DFT results

Q: What does r2SCAN meta-GGA give for Mn₅V₃Ti₄ [Amm2]?
A: The magnetic moment is 0.34 μB per atom.

Q: What does r2SCAN meta-GGA give for NbTa₂B₂ [P4/mbm]?
A: The magnetic moment is 0.00 μB per atom.